DFT results

We ran r²SCAN on orthorhombic LiY2Mg2AlB12 (123) [Pmc21, No. 26] and found that its surface energy is 2.0 J/m².
When tetragonal Os3Al2Ge3 (103) [P-4n2, No. 118] is calculated with r²SCAN (remark: may be polar), the surface energy is 1.9 J/m².
We ran r²SCAN on orthorhombic Sc6Ni18Ge11 (011) [Immm, No. 71] (another cut, no spin) and found that its surface energy is 1.8 J/m².
We ran r²SCAN on orthorhombic BaAgP3 (001) [P212121, No. 19] and found that its surface energy is 0.5 J/m².